thallium cobalt trichloride (space group Pnma); r2SCAN+U; largest site-resolved magnetic moment 2.65 Bohr magnetons; magnetisation μ_0M 0.00 T; energy of the lowest non-ferromagnetic order relative to the ferromagnetic state -73 meV per magnetic atom